Rb2CdGeTe4 (I-42m) / HSE06 / theoretical minimum direct band gap: 1.56 eV / theoretical band gap including spin-orbit coupling: 1.04 eV
CaTi2O4 (Cmcm), (1 1 0) surface / r²SCAN / work function Φ: 2.22 eV
MnGa2F6 (Pnma) / the RPA on the spins' coupling (on r2SCAN+U's orbitals) (remark: too small to rank the orders) / RPA energy difference ΔE = E(AFM) − E(FM): -2 meV per magnetic atom
Mg2ZnP2 (P3m1), (0001) surface / r2SCAN+rVV10 / surface energy per unit area: 0.84 J/m^2